DFT results

Experimentally, FeRh (Pm-3m) has a saturation moment per atom of 1.85 μB (CsCl-type, polycrystal, 52.0 at.% Rh; high-temperature ferromagnetic phase, extrapolated to 0 K, magnetization).
Q: What does DFT-PBE give for B2 FeRh (Pm-3m)?
A: The net spin moment is 0.00 μB/atom.

Q: What does DFT-HSE06 give for the gold gallium oxide AuGaO₂ (#194)?
A: The net spin moment is 0.00 μB/atom.

Task: estimate the r2SCAN0 result for PKU-5 (Al4B6O15).
Answer: net spin moment 0.00 μB/atom

Q: What does DFT-r2SCAN give for the strontium iron nitride SrFe₂N₃ (#36)?
A: The net spin moment is 0.00 μB/atom.